When MgZn<sub>11</sub>Al (space group C2/m) is calculated with r2SCAN, the elastic constant (C44) is 32.4 GPa, the elastic constant (C55) is 37.1 GPa, the elastic constant (C66) is 35.9 GPa, the elastic constant (C15) is -1.6 GPa, the elastic constant (C25) is 1.7 GPa and the elastic constant (C35) is -1.3 GPa.
When MgAgZn (space group P-6m2) is calculated with r2SCAN, the volume is 17 Å³/atom.